Au₂Ca [Imma] (structure optimized with r2SCAN, axes chosen so that c > b > a) was studied in r²SCAN + Boltzmann transport with a constant mean free path (remark: this method missed its lab check), where its ordinary weak-field Hall coefficient at 295 K (negative if electron-like) (field along a) equals -5.63 ×10⁻¹⁰ m³/C, its ordinary weak-field Hall coefficient at 295 K (negative if electron-like) (field along b) equals -2.34 ×10⁻¹⁰ m³/C, its ordinary weak-field Hall coefficient at 295 K (negative if electron-like) (field along c) equals -3.51 ×10⁻¹⁰ m³/C and its ordinary weak-field Hall coefficient at 295 K (negative if electron-like) (averaged over directions) equals -3.83 ×10⁻¹⁰ m³/C.

MoO2Cl2 adsorbed on a full inhibitor layer of butanethiol (bound by BuSH + OH* → C4H9S* + H2O; 3.0 per nm²), less one molecule per cell, on hydroxylated monoclinic ZrO₂ (1̄11) surface with a bridging OH density of 4.5 nm⁻² (1.33 nm² surface unit cell) was studied in transition-state theory on r²SCAN+rVV10 (remark: not checked against measurements; with estimated vibrations), where its Arrhenius activation energy of molecular desorption (400 °C) equals 2.31 eV, its log10 of the prefactor of molecular desorption in s⁻¹ (400 °C) equals 18.7, its log10 of the rate constant of molecular desorption in s⁻¹ (250 °C) equals -3.6, its log10 of the rate constant of molecular desorption in s⁻¹ (400 °C) equals 1.4 and its log10 of the rate constant of molecular desorption in s⁻¹ (550 °C) equals 4.5.

tetragonal (P42/nmc) Hf0.5Zr0.5O2 with Ga on 6.25% of the cation sites and compensating vacancies on 1.56% of the O sites (clamped to the polar phase's (111) plane at +1% biaxial strain, in its own lowest orientation, one quasi-random Hf15Zr15Ga2O63 cell) was studied in GGA-PBEsol (remark: the same calculation in r2SCAN+rVV10 missed its lab check; the tetragonal cell is distorted, and is tetragonal only on average), where its mean static permittivity (at fixed strain) equals 35.9, its static permittivity normal to the film (at fixed strain, with its fourfold axis at about 55° to the film's normal) equals 33.5, its lowest principal static permittivity (at fixed strain) equals 20.6, its middle principal static permittivity (at fixed strain) equals 41.1 and its highest principal static permittivity (at fixed strain) equals 46.0.

Within r²SCAN, an O atom (bonded to 1 In, 1 Ga and 1 Zn; 3.21 Å from the defect) (the higher in coupling of 2 such) at an O vacancy (charge +2; the missing O was bonded to 2 Ga and 1 Zn; nearest metals Ga at 2.3 Å, Zn at 2.7 Å, Ga at 3.2 Å, Ga at 3.4 Å and Zn at 3.5 Å) in In-Ga-Zn oxide (amorphous, 1:3:2 metal atomic ratio) (remark: such values missed their lab check; a learned potential made the glass) is found to have a quadrupole coupling C_Q of ¹⁷O of 6.38 MHz and a field-gradient asymmetry η of 0.33.

The initial uptake of tricarbonyl(trimethylenemethane)ruthenium after the inhibitor bis(dimethylamino)dimethylsilane (100 Pa; a layer with a one-molecule gap in each cell wherever it stays, which leaves SiOCH with none) on bare Pt(111) vs. methylated a-SiO₂ as a SiOCH model (2.8 nm⁻² Si-CH₃, 1.4 nm⁻² OH) (at 10 Pa precursor) was studied in transition-state theory on rev-vdW-DF2//r²SCAN+rVV10 (no better than guessing on published processes) (remark: this method missed its lab check on sticking probabilities; first steps on ideal surfaces, not a film's selectivity; one patch of a glass that a learned potential made; the slab may have a lower form; this approach missed its lab check on selectivity; uptake on Pt(111) may be too high; uptake on SiOCH may be too low), where its log10 of the uptake rate on Pt(111) over that on SiOCH (150 °C) equals 11.3.

the formation of N(CH₃)₂* and an adsorbed hydrogen atom from HN(CH₃)₂* on silicon-terminated C49-type TiSi₂(021) (Miller indices for a < c < b) was studied in harmonic transition-state theory on optB88-vdW//rev-vdW-DF2 (remark: the same calculation in rev-vdW-DF2 missed its lab check on barriers), where its log10 of the forward rate constant in s⁻¹ (200 °C) equals 4.4, its log10 of the forward rate constant in s⁻¹ (300 °C) equals 5.9, its log10 of the forward rate constant in s⁻¹ (400 °C) equals 6.9, its log10 of the backward rate constant in s⁻¹ (300 °C, per site at unit coverages) equals 1.2 and its log10 of the reaction probability per collision from the gas (300 °C) equals -1.7.

wurtzite GaN with 12.5% Zn and 12.5% Zr on the cation sublattice (zero external stress, random alloy modelled by one Ga₃₆Zn₆Zr₆N₄₈ SQS) was studied in r²SCAN+rVV10 (remark: not checked against measurements), where its static permittivity perpendicular to c (at fixed strain) equals 10.85 and its static permittivity along c (at fixed strain) equals 14.43.

An O atom (bonded to 3 In; to 4 In without the defect; 3.72 Å from the defect) at interstitial H (charge -1; as a hydroxyl; nearest metals In at 2.6 Å, Ga at 2.7 Å, In at 2.7 Å, In at 3.1 Å and Zn at 3.2 Å) in In-Ga-Zn oxide (amorphous, 10:1:1 metal atomic ratio) was studied in HSE06 on r²SCAN geometries (remark: such values missed their lab check; a learned potential made the glass; metals trap two of the electrons, and in HSE06 such forms are almost never as stable as charge +1; includes a lasting rearrangement of the glass; the sign means little, as η is near 1), where its quadrupole coupling C_Q of ¹⁷O equals 4.70 MHz.

Within B2GP-PLYP-D3(BJ)//ωB97X-D3(BJ), I atom elimination from GeF₃I upon gas-phase electron capture to leave the GeF₃⁻ anion (remark: not checked against measurements) is found to have a thermochemical threshold energy at 0 K of -0.97 eV.

Within transition-state theory on r²SCAN+rVV10, one Ne atom in amorphous SiO2 (at one cell's bottleneck, in a ring of 7 Si and 7 O atoms, centred 2.26 Å from the nearest atom of the undisturbed glass, closest contact Ne to O 2.43 Å) (remark: not checked against measurements; a learned potential made the glass; uncertain by an order of magnitude or more) is found to have a log10 of the permeability in mol/(m s Pa) (that cell's, dilute gas, 25 °C) of -18.5, a log10 of the permeability in mol/(m s Pa) (that cell's, dilute gas, 200 °C) of -16.8, a log10 of the permeability in mol/(m s Pa) (that cell's, dilute gas, 400 °C) of -15.8 and a log10 of the permeability in mol/(m s Pa) (that cell's, dilute gas, 900 °C) of -14.9.

the Si(CH₃)₃(N(CH₃)₂) + SiH₃Cl product channel of the gas-phase SiCl(CH₃)₃ + SiH₃N(CH₃)₂ reaction was studied in ωB97X-D3(BJ), where its Si-N distance (new bond in the first product) equals 1.74 Å, its Si-N Mayer bond order (new bond in the first product) equals 1.07, its Hirshfeld charge on the Si in the first product equals 0.41 e, its Si-Cl distance (new bond in the second product) equals 2.05 Å, its Si-Cl Mayer bond order (new bond in the second product) equals 1.13 and its Hirshfeld charge on the Si in the second product equals 0.34 e.

Within HSE06 (partly with r²SCAN force constants) + T-matrix and Boltzmann transport, a La-for-Ga substitution (La_Ga) in β-gallium(III) oxide (1 × 10²⁰ charge-neutral defects per cm³ on octahedral gallium sites, mean over crystal directions) (remark: the same calculation in r2SCAN missed its lab check) is found to have a lattice thermal conductivity at 300 K (free paths limited by boundaries to 20 nm) of 4.76 W/(m K), a lattice thermal conductivity at 300 K (free paths limited by boundaries to 100 nm) of 6.89 W/(m K) and a lattice thermal conductivity at 300 K (free paths limited by boundaries to 1000 nm) of 9.54 W/(m K).